At the TASK level, a Ga vacancy near the interface of Al2O3 on GaN(0001) (6.1 Å into the GaN from interface 1, the Ga face, (0001), of GaN against Al2O3, at a site bonded to 4 N) (remark: one site in one model; one charge is only metastable; the defect moves or rebonds away from this site; not converged with the cell's size; the same calculation in HSE06 missed its lab check) shows an energy of the +4/+3 transition level relative to the valence-band edge of GaN of -0.34 eV.

According to HSE06, a Ga dangling bond (backed by three N) with added H near the interface of SiO2 on GaN(1-100) (0.6 Å into the GaN from interface 1) (remark: one site in one model; a metastable level; a lower structure may be missing; the passivant doesn't stay bonded at the defect; the defect moves or rebonds away from this site; this method missed its lab check) has an energy of the +2/+1 transition level relative to the valence-band edge of GaN of 2.36 eV and an energy of the +1/0 transition level relative to the valence-band edge of GaN of 1.27 eV.